Calculated properties

titanium(IV) oxide(B) in C2/m, no. 12, (100) facet, 17.5 Å thick film / vdW-DF-cx (remark: doubtful: it includes the strain energy of another functional's geometry) / surface formation energy: 1.7 J/m²; vs expt.: TiO2 (rutile, P42/mnm): mean surface energy 2.2 J/m² (surface enthalpy)
wurtzite mercury(II) sulfide(10-10) surface, 10.8 Å thick film / r2SCAN+D4 / valence band maximum below the vacuum level: 5.7 eV; vs expt.: HgS (phase not stated): ionisation energy 5.9 eV (photoelectric threshold)
MnCoSn2(110) surface in Fm-3m, no. 225, 6.7 Å thick film / PBEsol (remark: not the ground state) / avg. NN distance rNN: 2.676 Å / height difference between the highest and lowest nuclei in the film: 5.005 Å / closest atom–atom distance: 2.528 Å
ordered Sn0.75Ge0.25O2 in P2, no. 3 / rigid-ion Morse (force field) / atomic volume: 11 Å3/atom
ordered Si0.5Ge0.5O2(100) surface in P21, no. 4, 4.4 Å thick film / PBEsol / surface formation energy: 0.4 J/m²
BN, sheet / revPBE+D3(BJ) / conduction band minimum below the vacuum level: 1.1 eV
L12 FeNi3(111) surface in Pm-3m, no. 221, 8.1 Å thick film / PBEsol (remark: doubtful) / spin polarization ratio near the Fermi energy: -66.38 %
indium(II) sulfide (InS) in P63/mmc, no. 194, 2D form, 1-layer / r2SCAN+D4 (remark: doubtful: it includes the strain energy of another functional's geometry) / formation enthalpy: -0.7 eV/atom
Na3I2Br(11-20) surface in P-6m2, no. 187, 8.6 Å thick film / LDA / valence band maximum below the vacuum level: 6.4 eV
CdZn2SeTe2 in P3m1, no. 156 / PBEsol / frequency of the lowest Γ-point optical mode (negative values denote imaginary frequencies): 29.62 cm-1
GeSi2N4 in P21/m, no. 11 / GFN1-xTB (tight binding) / atomic volume: 12 Å3/atom
NbBiCl in P3m1, no. 156 / r2SCAN / mean density of states in a window of roughly ±0.2 eV centred on EF: 0.521 states/eV per atom / mean Fermi velocity ⟨vF⟩: 4.627 10⁵ m/s
InGa2Al2P5 in Imm2 / SevenNet-0+D3(BJ) (machine-learned potential) / atomic volume: 21 Å3/atom
PtNi2CuAl6 in P3m1, (11-20) surface, 8.2 Å film / r2SCAN / mean density of states in a window of roughly ±0.2 eV centred on EF: 0.364 states/eV per atom
ordered Ga0.5Al0.5N(010) surface in Pmc21, no. 26, 11.0 Å thick film / HSE06@PBE / calculated lowest direct band-gap energy E_dir: 3.456 eV
half-Heusler TaFeSb in F-43m, no. 216 / LAK / calculated lowest direct band-gap energy E_dir: 1.852 eV